{"compound": "an O vacancy near the interface of monoclinic HfO2(001) on amorphous SiO2", "system": "2.2 Å into the amorphous SiO2 from interface 1, total charge 0, reaction: among the atoms of Si-Si + HF, a step that breaks Hf-F, O-Si, Si-F, Si-O and Si-H and forms Si-H and Si-F", "method": "r²SCAN", "remark": "one path at one site in one model; not checked against measurements", "energy of the initial state relative to the neutral site alone and HF in the gas [eV]": -3.63, "energy of the final state relative to the neutral site alone and HF in the gas [eV]": -1.83}